Calculated properties

Q: What does r²SCAN+rVV10 give for the band of the C-H stretch of CH bonded to three C (4 modes per cell) at the reacting site before the step C-H* + SiMe3(NMe2) → C-SiMe3* + HNMe2 on diamond(111), with one H on each top C atom (0.9 nm² cell) (remark: not checked against measurements)?
A: The surface-normal component of the infrared intensity per cell is 62 km/mol.

Task: estimate the scalar-relativistic r²SCAN result for an isolated pair of neutral Li and Se atoms (lowest electronic state found, head-on collision, by centre-of-mass energy) (remark: not checked against measurements).
Answer: distance of closest approach at 1 eV 1.531 angstrom, distance of closest approach at 3 eV 1.422 angstrom, distance of closest approach at 10 eV 1.205 angstrom, distance of closest approach at 30 eV 0.934 angstrom, distance of closest approach at 100 eV 0.667 angstrom and distance of closest approach at 300 eV 0.4672 angstrom

Q: What does PBEsol + Boltzmann transport give for the fcc Rh(111) surface with 1 ML of H adsorbed in a (1×1) structure ((1×1) surface cell) (remark: the same calculation in r2SCAN missed its lab check; the layer's order was imposed; the layer has no moiré or disorder to scatter from)?
A: The degree of diffuse electron scattering, 1 - p (0 when purely specular) is 0.586 and the surface-scattering contribution to the resistivity–thickness product per surface, thick-film limit is 3.06 μΩ cm nm.

Task: estimate the a collision-limit estimate on PBE0-D3(BJ) with Lindemann falloff result for the gas-phase reaction AlBr → Al + Br (remark: not checked against measurements).
Answer: log10 of an upper bound on the rate constant in s⁻¹ at 300 °C, in 100 Pa of N2 -32.2

Task: estimate the r²SCAN+rVV10 result for an Al atom (in CH4Al; bonded to H and C, and to 2 O of the surface) of reacted AlMe (turned into CH4Al (with H from the slab, on O)) on hydroxylated α-Al2O3(0001), with 15.3 bridging OH per nm² (coverage 0.73 per nm²) (remark: other products may be lower).
Answer: d(Al–H) 1.63 angstrom, d(Al–C) 1.97 angstrom, min. Al-O bond length (to surface) 1.75 angstrom, maximum Al–O bond distance to the substrate 1.90 angstrom and height along the surface normal, measured from the adsorbate-free slab's topmost heavy atom 1.4 angstrom

Q: What does r²SCAN with semicore states give for an O atom (bonded to 1 Ga and 3 Zn at 1.86 to 2.46 Å) in amorphous In-Ga-Zn oxide (In:Ga:Zn = 1:3:6) (defect-free, quenched sample 4) (remark: such values missed their lab check; a learned potential made the glass)?
A: The NQCC C_Q for ¹⁷O is -3.03 MHz.

Task: estimate the r²SCAN on r²SCAN+rVV10 geometries result for an O atom (bonded to 2 H, and to Mg of the surface; donating an H bond to O) of intact adsorbed H2O on bare MgO(100) (coverage 0.71 per nm²).
Answer: Bader charge on O in the ground state -1.29 e, final-state partial charge on O from Bader analysis, including the charge of the core hole -0.85 e and screening electrons gained by the adsorbate with the core hole (Bader count, which overstates charge transfer) 0.20

Q: What does optB88-vdW//r²SCAN+rVV10 give for tricarbonyl(trimethylenemethane)ruthenium adsorbed on a full inhibitor layer of bis(dimethylamino)dimethylsilane (bound by SiMe2(NMe2)2 + H* → SiC4H12N* + C2H7N; 2.0 per nm²) on β-Si3N4(0001) with surface group densities of 6.0 nm⁻² (OH) and 6.0 nm⁻² (NH) (lateral cell area: 1.50 nm²) (remark: not checked against measurements; the slab has a lower form)?
A: The molecular adsorption energy (negative if bound) is -0.57 eV.